Computed values

With GGA-PBEsol, we obtain for an isolated sheet of NdLaBr4 (+6% equibiaxial in-plane strain) a work function of 3.89 eV.
With GGA-PBEsol, we obtain for an isolated sheet of TaWTe4 (-1% equibiaxial in-plane strain) a work function of 4.88 eV.
Calculations on an isolated sheet of HfPtSeSTe2 with WC yield a work function of 4.57 eV.
With revTPSS, we obtain for an isolated sheet of HfMoS4 (+1.5% equibiaxial in-plane strain) a work function of 6.25 eV.
Calculations on an isolated sheet of VMo2S6 with GGA-PBE yield a work function of 5.55 eV.
With vdW-DF-cx, we obtain for an isolated sheet of SnZrBi2Br2 a work function of 4.46 eV.
Calculations on an isolated sheet of HfSnSe2S2 with TPSS (remark: doubtful) yield a work function of 6.08 eV.
With GGA-PBEsol, we obtain for a sheet of Re2SeS3 (remark: doubtful) a work function of 4.20 eV.
With LDA, we obtain for an isolated sheet of Zr2TiSe6 a work function of 5.48 eV.
With PW91, we obtain for a sheet of C (+1% uniaxial strain in its plane, at right angles to a shortest lattice vector) a work function of 4.51 eV.
Calculations on an isolated sheet of TaInPBr (fixed TaInPI cell) with rSCAN (remark: doubtful) yield a work function of 3.90 eV.
Calculations on an isolated sheet of HfTiSe2Te2 (fixed HfZrSe2Te2 cell) with WC (remark: doubtful) yield a work function of 5.02 eV.
Calculations on an isolated sheet of VPtS2Se2 with HSE (remark: doubtful: this k-mesh is coarse for a metal) yield a work function of 6.10 eV.
Calculations on a sheet of HfSn2Te3S2Se with GGA-PBE yield a work function of 5.46 eV.
Calculations on an isolated sheet of TaWSe4 with GGA-PBE yield a work function of 5.38 eV.
With GGA-PBE, we obtain for an isolated sheet of tungsten ditelluride a work function of 4.36 eV.
With PBE+U, we obtain for an isolated sheet of CuNiO4 a work function of 8.00 eV.
With GGA-PBE, we obtain for a sheet of PbTl2GeTe2 (remark: doubtful) a work function of 5.18 eV.
With GGA-PBEsol, we obtain for an isolated sheet of chromium antimony trisulfide (remark: doubtful) a work function of 5.09 eV.
With r²SCAN, we obtain for a sheet of SrHfS6 (remark: doubtful) a work function of 6.18 eV.
Calculations on a sheet of TaMo3S8 with PBEsol+SOC yield a work function of 5.84 eV.
Calculations on a sheet of ZnIn2S4 with GGA-PBEsol (remark: doubtful) yield a work function of 4.50 eV.
With GGA-PBEsol, we obtain for an isolated sheet of CuSnO2 (in-plane uniaxial ε = +1.6%, ⊥ shortest lattice translation, other dimensions kept constant) (remark: doubtful) a work function of 5.34 eV.
Calculations on an isolated sheet of Pd2SeTe with LDA (remark: doubtful) yield a work function of 4.82 eV.